crystal	symmetry	system	functional	remark	result
MgAl2Se3S	Cm	-	TM	-	energy of mixing from MgAl2Se4 and MgAl2S4 in the I-42m structure 4.111 meV/atom
Ba3In2Ge4	C2/m	As substituting for Ge (next to 3 In), 1 in 12	DFT-r2SCAN	-	substitution energy -0.72 eV
Al$_{2}$SiGeO$_{6}$	#157	-	RPA@r2SCAN	-	energy of mixing from AlGeO3 and AlSiO3 in the P-31m structure -8.929 meV/atom
HfVF$_{6}$	#225	Nb atom occupying a vanadium lattice site (Nb$_{V}$), site fraction 1/4	DFT-HSE06	-	calculated widest gap near the Fermi level 2.325 eV; calculated gap between filled and empty levels 2.325 eV; largest spin moment on one atom 2.719 μB
(11$\bar{2}$0) NaCrSe$_{2}$ surface	#160	7.4 Å slab	rMS-RPBEl	-	magnetic moment 0.75 μB per atom
BaSrPo$_{2}$	#123	-	DFT-PBEsol	-	elastic Debye temperature 155.8 K
Ta$_{4}$PtNi	-	(101) surface slab, ca. 8 Å thick	BEEF-vdW	-	work function 4.55 eV
iridium monosilicide (IrSi)	#14	(1 0 0) facet, 8.4 Å slab	DFT-PBEsol	-	surface energy 1.85 J/m²
(11$\bar{2}$0) PtAu$_{3}$ surface	#166	7.1 Å slab	DFT-HSE06	doubtful: it includes the strain energy of another functional's geometry	surface energy 1.25 J/m²
YScAsTe	#8	-	DFT-r2SCAN	-	formation energy -1.64 eV per atom
YCd$_{2}$BiO$_{6}$	#146	neutral vacancy on the Cd sublattice (VCd) (site 1 of 2), 40-atom supercell	DFT-r2SCAN	-	mean outward shift of the defect site's first shell of neighbours 0.164 Å; largest shift of a host atom 0.186 Å
potassium hexabromoiridate(IV) (K$_{2}$IrBr$_{6}$)	#12	neutral Br on the Ir site (BrIr), 36-atom supercell	DFT-PBEsol	doubtful: the result may have an error that comes from the set-up or the analysis	mean outward shift of the defect site's first shell of neighbours 0.111 Å
CaLaCuGa	#216	-	DFT-r2SCAN	-	density of states within about 0.2 eV of the Fermi level 0.638 states/eV per atom; mean Fermi velocity 4.562 10⁵ m/s
Nb$_{3}$WMo$_{2}$	#65	neutral vacancy on the Nb sublattice (VNb) (next to 6 Mo and 2 Nb), 24-atom supercell	DFT-r2SCAN	-	density of states within about 0.4 eV of the Fermi level 0.784 states/eV per atom
TiCoCuAl	#216	Hf atom occupying a Ti lattice site (HfTi), site fraction 1/8	DFT-HSE06	-	density of states within about 0.4 eV of the Fermi level 0.587 states/eV per atom
La$_{2}$IrNi$_{4}$Sb$_{3}$	#115	-	PET-OMat-S (machine-learned potential)	-	formation energy -0.58 eV per atom
Cr$_{6}$AlP	#200	neutral vacancy on the Al sublattice (VAl), 32-atom supercell	LAK	-	density of states within about 0.4 eV of the Fermi level 0.653 states/eV per atom
Ba$_{2}$Zn$_{2}$PAsO	#8	Hg atom occupying a Zn lattice site (HgZn) (site 2 of 2), site fraction 1/8	DFT-PBEsol	-	substitution energy 1.05 eV
Bi$_{2}$Sb$_{4}$STe$_{8}$	#1	As atom occupying a Bi lattice site (AsBi) (next to 2 S and 4 Te), site fraction 1/4	OFR2	doubtful: it includes the strain energy of another functional's geometry	substitution energy 0.76 eV
MoNiAl$_{10}$	#148	Rh atom occupying a Ni lattice site (RhNi), site fraction 1/4	r2SCAN+rVV10	-	density of states within about 0.4 eV of the Fermi level 0.460 states/eV per atom
Cs$_{2}$Hg$_{3}$Sn$_{2}$S$_{8}$	#2	Al atom occupying a Hg lattice site (AlHg) (3-fold site), site fraction 1/6	DFT-PBEsol	-	substitution energy -1.50 eV
(10$\bar{1}$1) Nb$_{6}$Cr$_{7}$ surface	#166	8.3 Å slab	SevenNet-0 (machine-learned potential)	-	surface energy 2.87 J/m²
HfZrMoO$_{6}$	#8	-	DFT-PBEsol	-	magnetic moment 0.22 μB per atom
(1 0 0) CSi$_{7}$ surface	#12	3.7 Å slab	PET-OMat-S (machine-learned potential)	-	surface energy 0.46 J/m²